Computed values

At the DFT-r2SCAN level, ZrB3 [R-3m] shows a first-step aluminum uptake by weight of starting material of 4.4 %.